Simulation summary

Co$_{4}$Ni$_{3}$Pd$_{3}$ (space group P3m1) by HISS => net magnetization 1.1 Bohr magnetons per atom
C$_{2}$HfV$_{2}$ (space group P3m1), in the HfTi$_{2}$C$_{2}$ lattice by r2SCAN meta-GGA => net magnetization 0.3 Bohr magnetons per atom
SrCuMnGe2 (space group C2) by DFT (PBEsol) (remark: not the ground state) => net magnetization 0.5 Bohr magnetons per atom
HfTe$_{6}$VW (space group P3m1) by MN15-L => net magnetization 0.2 Bohr magnetons per atom
Fe2Pt7 (space group Fmmm) by r2SCAN meta-GGA => net magnetization 1.1 Bohr magnetons per atom
Mn4C (space group Pm-3m, No. 221) by HSE06 hybrid DFT => net magnetization 3.3 Bohr magnetons per atom
CuFeSi (space group Cmcm) by r2SCAN meta-GGA => net magnetization 0.0 Bohr magnetons per atom
Fe$_{2}$O$_{7}$P$_{2}$ (space group C2/m) by PBEsol+U+SOC => net magnetization 0.7 Bohr magnetons per atom